crystal, symmetry, system, theory, remark, result
Hf(C2H4NO2)(OH)2(H2O)3⁺ (aq), -, "pentagonal bipyramidal, singlet, ligand bound by 1 amine N and 1 carboxyl O; ligand, in any protonation state: glycinate", ωB97M-V/SMD//B3LYP-D4 with no outer waters, -, Wiberg bond order between hafnium and the coordinated carboxyl oxygen 0.53; Hf-N(amine) bond order (Wiberg) 0.39; lowest Hf–OH Wiberg bond index 0.85; Hf–OH Wiberg bond order (highest value) 0.86; minimum Hf–water Wiberg bond order 0.32; highest Wiberg bond index (WBI) between Hf and a coordinated water molecule 0.38
low quartz (O2Si), -, "substitutional Ga on the Si site complexed with Na in an interstitial position, lowest-energy configuration for each charge state", HSE06, not checked against measurements, (1+/0) charge transition level above the VBM 0.48 eV; pressure coefficient of ε(+1/0) − E_V 34 meV/GPa; linear pressure coefficient of E_CBM − ε(+1/0) 71 meV/GPa
"aqueous conversion of [WO(C2HO4)(C2O4)2(H2O)]⁻ (pentagonal bipyramidal, singlet, ligand bound by 5 carboxyl O, protonated at carboxyl O) to [WO2(C2HO4)(C2H2O4)(C2O4)]⁻ (octahedral, singlet, ligand bound by 4 carboxyl O, protonated at carboxyl O ×3)", -, "balanced by liquid water; ligand, in any protonation state: oxalate", PBE0-D3(BJ)/SMD//B3LYP-D4 with no outer waters, not checked against measurements, standard ΔG at 25 °C -9.3 kJ mol⁻¹
β-phase Si3N4(0001) at coverages of 6.0 NH2 nm⁻² and 6.0 NH nm⁻², -, "reaction N-H* + Zr(OMe)4 → N-Zr(OMe)3* + MeOH (first ligand exchange), lateral cell size 1.50 nm²", HSE06-D3(BJ)//r2SCAN+rVV10, not checked against measurements, "adsorption energy prior to reaction (negative values indicate binding) -1.20 eV; E(separated products) − E(separated reactants) 0.08 eV; overall reaction energy at the most favourable site found (isolated reactants → isolated products) -0.50 eV; energy of the adsorbed products relative to the separated reactants, prior to desorption -0.77 eV; gaseous product desorption energy 0.85 eV"
cubic O3Y2, "Ia-3, #206", "substitutional Ge on the Y site complexed with substitutional Hf on the Y site, charge -1, spin 1/2, on the Y site with 6 O at a mean 2.28 Å and the Y site with 6 O at a mean 2.28 Å, about C1 symmetry, nucleus: O with 3 Y at 2.14 to 2.21 Å, 3.39 Å from the atom with the most spin", HSE06, -, isotropic ¹⁷O hyperfine constant A_iso -11.9 MHz; ¹⁷O anisotropic hfi parameter (A∥ − a)/2 -2.02 MHz; Voronoi spin population of the atom 0.026 electrons; atomic s spin population ρ_s (PAW sphere) 0.001 electrons; p-orbital spin population in the atom's PAW sphere 0.009 electrons
the reaction Ru(C6H6)(tmm)* → Ru(C6H6)* + tmm* on Ru(0001) precovered with 10.1 H per nm², -, "1.59 nm² cell, tmm: trimethylenemethane", RPBE//rev-vdW-DF2, "the barrier may be too high, as the path starts above the reactants' lowest state; the search may have missed a lower arrangement of the layer; the path may rise further; only an estimate, as no saddle converged; the reactant is unbound in this method, so this means little", E_a from the adsorbed reactant 0.41 eV
β-Ga2O3, -, "O vacancy defect complexed with an O vacancy defect, charge +1, spin 1/2, on the O site with 3 Ga at a mean 1.91 Å and the O site with 3 Ga at a mean 1.87 Å, about C1 symmetry, nucleus: O with 4 Ga at 1.91 to 2.08 Å, 4.23 Å from the atom with the most spin", r2SCAN on HSE06 geometries, this charge is never the stable one; in a test radical the isotropic part was over 25% off the all-electron value, isotropic ¹⁷O hyperfine constant A_iso -39.0 MHz; ¹⁷O anisotropic hfi parameter (A∥ − a)/2 -3.87 MHz
bare Pt(111) slab, -, "O atom (bonded to 3 Pt of the surface) of reacted O3 (split into O2 (on Pt) and O (on Pt)), surface coverage 0.94 nm⁻²", RPBE ΔSCF on r2SCAN+rVV10 geometries, other products may be lower, "O 1s binding energy (referenced to the Fermi level, calibrated to one measured line) 530.03 eV"
clean bixbyite In2O3(111) surface, -, "etch step *OH + *OH → *O + H2O(g) (H2O forming from OH and a neighbouring OH; once the site has reacted with 2 HCl), 1.78 nm² slab model", HSE06-D3(BJ)//r2SCAN+rVV10, not checked against measurements; the initial surface may have a lower form, energy barrier 1.51 eV
amorphous In-Zn oxide (In:Zn = 1:2), -, "In atom (bonded to 6 O; 2.18 Å from the defect) at an O vacancy holding one H (charge +1; as H on metal; the missing O was bonded to 2 In and 2 Zn; nearest metals Zn at 1.9 Å, In at 2.1 Å, In at 2.2 Å, Zn at 2.7 Å and Zn at 3.4 Å)", r2SCAN, "not checked against measurements; a learned potential made the glass; includes a lasting rearrangement of the glass; without the cell's charged background, about 0.2 eV higher per unit of positive charge; with the core hole its sign may differ", initial-state In 1s core-level shift (CLS) from the mean In binding energy in the defect-free film 0.31 eV; initial-state In 1s core-level shift (CLS) from the same atom's binding energy in the pristine structure 0.10 eV
amorphous oxide with a metal composition of In:Ga:Zn = 2:1:3, -, "In atom (bonded to 6 O; 3.60 Å from the defect) at an O vacancy holding one H (charge -1; as H on metal; the missing O was bonded to 2 In and 2 Zn; nearest metals Zn at 1.5 Å, In at 1.7 Å, Zn at 2.1 Å, In at 2.5 Å and In at 3.5 Å)", HSE06 on r2SCAN geometries, "such values missed their lab check, which had only other elements; a learned potential made the glass; it may ionize in a larger cell; metals trap two of the electrons, and in HSE06 such forms are almost never as stable as charge +1", QCC C_Q for In-115 176 MHz
ordered In0.125Al0.875N, "Cm, #8", "substitutional Ce on the Al site, ordered alloy, Wyckoff position 2a, coordinated by 4 N at an average distance of 1.91 Å", r2SCAN with HSE06 band edges, such peaks were too low in GaN; not checked against measurements, luminescence peak if a centre of charge 0 captures a hole radiatively 1.99 eV
Au, "Fm-3m, #225", Rh at a substitutional site, RPBE on r2SCAN geometries, not checked against measurements, solution energy of Rh relative to bulk Rh 0.36 eV
gas-phase oxidative addition Rh(C2H4)Cp + Cl2 → Rh(C2H4)CpCl2, -, -, r2SCAN-D4//ωB97X-D3(BJ), the same calculation in ωB97M-V missed its lab check on transition metals' reaction enthalpies, Δ_rH(298 K) -336.5 kJ mol⁻¹
bare (10-10)-oriented AlN surface, -, "ordered monolayer of the alcohol C12H26O (R-OH → RO* + H*, R = dodecyl, H* on a surface anion), 3.24 molecules/nm², 1 per cell", rev-vdW-DF2, not checked against measurements, monolayer formation energy per molecule from the uncoated substrate and the vapor (negative values favorable) -4.07 eV; SAM formation energy per area vs the unfunctionalized surface and gas-phase precursor (favorable when negative) -13.2 eV/nm²
"P42/nmc-phase Hf0.25Zr0.75O2 whose cation sites are 6.25% Gd and whose O sites are 1.56% vacant, the vacancies compensating the dopant", -, "0 GPa, Zr23Hf7Gd2O63 quasirandom supercell, single configuration", r2SCAN+rVV10, this method missed its lab check, energy relative to the polar orthorhombic Pca2_1 phase 7.6 meV per formula unit